Computed values

Calculations on WTe3O12 in R-3 with r2SCAN+rVV10 yield a formation energy of -1.33 eV/atom.

With DFT (r2SCAN), we obtain for Ti3Zn in Pm-3m a formation energy of -0.11 eV/atom.

With r2SCAN+rVV10, we obtain for Bi3Sc4Te in Cmmm a formation energy of -0.98 eV/atom.

Calculations on CN3Ta4 in P-6m2 with DFT (r2SCAN) yield a formation energy of -1.09 eV/atom.